{"compound": "Pt", "space_group": "Fm3̄m", "system": "B step (close-packed, with a triangular microfacet) on the (111) surface, single-layer height, without reconstruction", "method": "RPBE on rescaled PBEsol geometries", "remark": "the same calculation in r2SCAN+rVV10 missed its lab check", "line energy of an isolated step (extrapolated from terraces 5.6 to 15.2 Å wide) [meV/Å]": 52.7}